Calculated properties

With PBEsol with a finer k-mesh on r²SCAN+rVV10 geometries, we obtain for the Cu/o-ZrO₂/Cu stack in short circuit ((001)-oriented Pca2_1 film, (111)-oriented metal) (8 cation layers, mismatch taken up by straining the fcc Cu, abrupt interfaces, no domain walls, P = 0 taken at cubic fluorite) (remark: the same calculation in r2SCAN+rVV10 missed its lab check; includes any change in the interface's bonding) a change in the electron barrier on polarization switching (pointing away from the electrode minus toward it) of -0.29 eV.
With spin-polarized r²SCAN+rVV10 on geometries relaxed without spin, we obtain for a wurtzite AlN(0001) film sandwiched between O-terminated IrO₂(100) electrodes under short-circuit conditions (8-cation-layer single-domain film, rutile-type IrO₂ coherently strained to it) (remark: the same calculation in r2SCAN+rVV10 missed its lab check; an electrode reconstructed; an interface reacted; includes any change in the interface's bonding) a change in the electron barrier on polarization switching (pointing away from the electrode minus toward it) of 0.30 eV.
With PBEsol on r²SCAN+rVV10 geometries, we obtain for a polar Pca2_1 Hf₀.₅Zr₀.₅O₂(001) slab between the C faces of two TiC(111) electrodes shorted together (8 cation planes thick, ordered alloy, rock-salt TiC strained to fit the film, single domain, polarization counted from cubic fluorite) (remark: the same calculation in r2SCAN+rVV10 missed its lab check; an electrode reconstructed; an interface reacted; includes any change in the interface's bonding) a change in the electron barrier on polarization switching (pointing away from the electrode minus toward it) of -0.21 eV.
Calculations on a shorted MIM capacitor with a wurtzite AlN(0001) layer and SrNbO₃(001) electrodes (NbO₂ termination) (8 cation layers thick, cubic perovskite SrNbO₃ strained to match the film, single domain with abrupt interfaces) with r²SCAN+rVV10 (remark: this method missed its lab check; the electrode is strained by up to 5.7%; an electrode reconstructed; includes any change in the interface's bonding) yield a change in the electron barrier on polarization switching (pointing away from the electrode minus toward it) of 0.40 eV, a change in the electron barrier on polarization switching (pointing away from the electrode minus toward it, scaled to a thick film) of 0.41 eV and an effective screening length of 0.013 Å.
Calculations on a T-phase (P4mm) BaTiO₃ (001) layer between two grounded Ag (001) contacts (17 cation planes thick, ending in TiO2, fcc Ag strained to fit the film, abrupt single-domain model) with r²SCAN+rVV10 (remark: this method missed its lab check; sensitive to the k-mesh; sensitive to spin; carriers spilled into the film in r2SCAN+rVV10, so barriers and fields reflect a pinned band edge, not the interface; includes any change in the interface's bonding) yield a change in the electron barrier on polarization switching (pointing away from the electrode minus toward it) of 0.05 eV, a change in the electron barrier on polarization switching (pointing away from the electrode minus toward it, scaled to a thick film) of 0.09 eV and an effective screening length of 0.012 Å.
Calculations on a polar Pca2_1 Hf₀.₅Zr₀.₅O₂(001) slab between the Ti faces of two TiN(111) electrodes shorted together (film thickness 10 cation planes, ordered cation arrangement, misfit strain taken up by rock-salt TiN, sharp interfaces, no domain walls, P measured from cubic fluorite) with r²SCAN+rVV10 (remark: this method missed its lab check; includes any change in the interface's bonding) yield a change in the electron barrier on polarization switching (pointing away from the electrode minus toward it) of 0.36 eV, a change in the electron barrier on polarization switching (pointing away from the electrode minus toward it, scaled to a thick film) of 0.39 eV and an effective screening length of 0.032 Å.
With LDA on r²SCAN+rVV10 geometries, we obtain for a shorted MIM capacitor with a wurtzite AlN(0001) dielectric and Mo(110) electrodes (8 cation layers thick, bcc Mo strained to match the film, abrupt interfaces, single domain) (remark: the same calculation in r2SCAN+rVV10 missed its lab check; includes any change in the interface's bonding) a change in the electron barrier on polarization switching (pointing away from the electrode minus toward it) of -0.58 eV.
With RPBE on r²SCAN+rVV10 geometries, we obtain for the Mo/o-Hf₀.₅Zr₀.₅O₂/Mo stack in short circuit ((001)-oriented Pca2_1 film, (110)-oriented metal) (8 cation planes thick, ordered alloy, bcc Mo strained to fit the film, abrupt single-domain model, polarization counted from cubic fluorite, with 1/2 O added and 1/2 H added for each outermost cation at its top interface, at the top electrode) (remark: the same calculation in r2SCAN+rVV10 missed its lab check; includes any change in the interface's bonding) a change in the electron barrier on polarization switching (pointing away from the electrode minus toward it) of 0.29 eV.
Calculations on a wurtzite AlN(0001) film sandwiched between Ni-terminated NiSi₂(001) electrodes under short-circuit conditions (t = 8 cation planes, NiSi₂ (C1, fluorite) strained to film, abrupt, single-domain) with r²SCAN+rVV10 (remark: this method missed its lab check; an electrode reconstructed; includes any change in the interface's bonding) yield a change in the electron barrier on polarization switching (pointing away from the electrode minus toward it) of 0.73 eV, a change in the electron barrier on polarization switching (pointing away from the electrode minus toward it, scaled to a thick film) of 0.75 eV and an effective screening length of 0.025 Å.
With PBEsol on r²SCAN+rVV10 geometries, we obtain for a wurtzite ZnO(0001) film sandwiched between Ta-terminated TaN(111) electrodes under short-circuit conditions (thickness 8 cation planes, NaCl-type TaN strained to the film, monodomain) (remark: the same calculation in r2SCAN+rVV10 missed its lab check; an interface reacted; sensitive to the k-mesh; carriers spilled into the film in r2SCAN+rVV10, so barriers and fields reflect a pinned band edge, not the interface; includes any change in the interface's bonding) a change in the electron barrier on polarization switching (pointing away from the electrode minus toward it) of 0.02 eV.
Calculations on a P4mm BaTiO₃(001) slab between two IrO₂-terminated SrIrO₃(001) electrodes held at the same potential (single-domain BaO-terminated slab, 17 cation layers thick, cubic perovskite SrIrO₃ constrained to the slab's in-plane lattice, abrupt contacts) with PBEsol on r²SCAN+rVV10 geometries (remark: the same calculation in r2SCAN+rVV10 missed its lab check; a band edge is near the Fermi level in r2SCAN+rVV10, so carriers may spill into the film; includes any change in the interface's bonding) yield a change in the electron barrier on polarization switching (pointing away from the electrode minus toward it) of 0.70 eV.
With r²SCAN+rVV10, we obtain for a wurtzite GaN(0001) film sandwiched between O-terminated IrO₂(101) electrodes under short-circuit conditions (8-cation-layer single-domain film, rutile-type IrO₂ coherently strained to it) (remark: this method missed its lab check; the electrode is strained by up to 5.6%; an interface reacted; includes any change in the interface's bonding) a change in the electron barrier on polarization switching (pointing away from the electrode minus toward it) of -0.64 eV, a change in the electron barrier on polarization switching (pointing away from the electrode minus toward it, scaled to a thick film) of -0.62 eV and an effective screening length of -0.021 Å.
With LDA on r²SCAN+rVV10 geometries, we obtain for a (001)-oriented ferroelectric BaTiO₃ film (P4mm) sandwiched between short-circuited nickel-terminated NiAl(001) electrodes (abrupt interfaces, CsCl-type NiAl strained to match a single-domain, BaO-terminated film of 17 cation planes) (remark: the same calculation in r2SCAN+rVV10 missed its lab check; a band edge may be pinned at the Fermi level; includes any change in the interface's bonding) a change in the electron barrier on polarization switching (pointing away from the electrode minus toward it) of 0.23 eV.
Calculations on the W/o-Hf₀.₅Zr₀.₅O₂/W stack in short circuit ((001)-oriented Pca2_1 film, (110)-oriented metal) (8 cation planes thick, ordered alloy, bcc W strained to fit the film, abrupt single-domain model, polarization counted from cubic fluorite, with W in place of all the outermost cations and 1 O added for each outermost cation at its top interface, at the top electrode) with RPBE on r²SCAN+rVV10 geometries (remark: the same calculation in r2SCAN+rVV10 missed its lab check; includes any change in the interface's bonding) yield a change in the electron barrier on polarization switching (pointing away from the electrode minus toward it) of 0.83 eV.
Calculations on a shorted capacitor of polar (Pca21) Hf0.5Zr0.5O2 (111) between Ru(0001) electrodes (6 cation planes thick, ordered alloy, hcp Ru strained to fit the film, abrupt single-domain model, polarization counted from cubic fluorite, with 1/2 F added for each outermost cation at its top interface, at the top electrode) with LDA on r²SCAN+rVV10 geometries (remark: the same calculation in r2SCAN+rVV10 missed its lab check; includes any change in the interface's bonding) yield a change in the electron barrier on polarization switching (pointing away from the electrode minus toward it) of -0.31 eV.
Calculations on a shorted capacitor of polar (Pca21) ZrO2 (001) between Pt(111) electrodes (8 cation planes thick, fcc Pt strained to fit the film, abrupt single-domain model, polarization counted from cubic fluorite) with RPBE on r²SCAN+rVV10 geometries (remark: the same calculation in r2SCAN+rVV10 missed its lab check; the electrode is strained by up to 5.3%; an electrode reconstructed; includes any change in the interface's bonding) yield a change in the electron barrier on polarization switching (pointing away from the electrode minus toward it) of -0.10 eV.
With RPBE on r²SCAN+rVV10 geometries, we obtain for a shorted MIM capacitor with a wurtzite AlN(0001) dielectric and V(110) electrodes (8 cation layers thick, bcc V strained to match the film, abrupt interfaces, single domain) (remark: the same calculation in r2SCAN+rVV10 missed its lab check; includes any change in the interface's bonding) a change in the electron barrier on polarization switching (pointing away from the electrode minus toward it) of -1.02 eV.
Calculations on a wurtzite-structured Al₀.₆₇Sc₀.₃₃N(0001) thin film with boron-terminated ZrB₂(0001) top and bottom electrodes shorted together (abrupt-interface single-domain slab with 8 cation planes, minority cations forming ordered zigzag chains, film lattice imposed in plane on AlB₂-type ZrB₂) with PBEsol on r²SCAN+rVV10 geometries (remark: the same calculation in r2SCAN+rVV10 missed its lab check; includes any change in the interface's bonding) yield a change in the electron barrier on polarization switching (pointing away from the electrode minus toward it) of -1.03 eV.
Calculations on a T-phase (P4mm) PbTiO₃ (001) layer between two grounded Pt (001) contacts (21 cation planes thick, ending in TiO2, fcc Pt strained to fit the film, abrupt single-domain model) with LDA on r²SCAN+rVV10 geometries (remark: the same calculation in r2SCAN+rVV10 missed its lab check; a band edge may be pinned at the Fermi level; includes any change in the interface's bonding) yield a change in the electron barrier on polarization switching (pointing away from the electrode minus toward it) of 0.46 eV.
With PBEsol with a finer k-mesh on r²SCAN+rVV10 geometries, we obtain for a shorted MIM capacitor with a wurtzite AlN(0001) dielectric and Au(111) electrodes (8 cation planes in the film, lattice mismatch taken up by straining the fcc gold, sharp-interface monodomain model) (remark: the same calculation in r2SCAN+rVV10 missed its lab check; the electrode is strained by up to 6.6%; includes any change in the interface's bonding) a change in the electron barrier on polarization switching (pointing away from the electrode minus toward it) of 1.07 eV.
Calculations on FE ZrO₂(001) (Pca2_1) between Ni-terminated NiSi₂(001) plates with no voltage across them (ferroelectric: 8 cation layers, single domain, electrodes: fluorite-type NiSi₂ strained to the ferroelectric, interfaces: abrupt, polarization reference: cubic fluorite) with r²SCAN+rVV10 (remark: this method missed its lab check; the electrode is strained by up to 5.8%; includes any change in the interface's bonding) yield a change in the electron barrier on polarization switching (pointing away from the electrode minus toward it) of -0.13 eV, a change in the electron barrier on polarization switching (pointing away from the electrode minus toward it, scaled to a thick film) of -0.12 eV and an effective screening length of -0.010 Å.
Calculations on a shorted capacitor of wurtzite GaN (0001) between Zr-ended ZrB2(0001) electrodes (8 cation planes thick, AlB2-type ZrB2 strained to fit the film, abrupt single-domain model) with PBEsol with a finer k-mesh on r²SCAN+rVV10 geometries (remark: the same calculation in r2SCAN+rVV10 missed its lab check; carriers spilled into the film in r2SCAN+rVV10, so barriers and fields reflect a pinned band edge, not the interface; includes any change in the interface's bonding) yield a change in the electron barrier on polarization switching (pointing away from the electrode minus toward it) of -1.45 eV.
Calculations on a P4mm PbZr₀.₅Ti₀.₅O₃(001) slab between two MoO₂-terminated SrMoO₃(001) electrodes held at the same potential (17 cation planes thick, ending in PbO, ordered alloy, cubic perovskite SrMoO3 strained to fit the film, abrupt single-domain model) with PBEsol on r²SCAN+rVV10 geometries (remark: the same calculation in r2SCAN+rVV10 missed its lab check; sensitive to spin; carriers spilled into the film in r2SCAN+rVV10, so barriers and fields reflect a pinned band edge, not the interface; includes any change in the interface's bonding) yield a change in the electron barrier on polarization switching (pointing away from the electrode minus toward it) of 1.03 eV.
Calculations on a shorted capacitor of tetragonal (P4mm) PbTiO3 (001) between SrO-ended SrRuO3(001) electrodes (17 cation planes thick, ending in TiO2, cubic perovskite SrRuO3 strained to fit the film, abrupt single-domain model, with Hf in place of all the outermost cations at its top interface, at the bottom electrode) with PBEsol on r²SCAN+rVV10 geometries (remark: the same calculation in r2SCAN+rVV10 missed its lab check; sensitive to spin; a band edge is near the Fermi level in r2SCAN+rVV10, so carriers may spill into the film; carriers spilled into the film in r2SCAN+rVV10, so barriers and fields reflect a pinned band edge, not the interface; includes any change in the interface's bonding) yield a change in the electron barrier on polarization switching (pointing away from the electrode minus toward it) of 1.64 eV.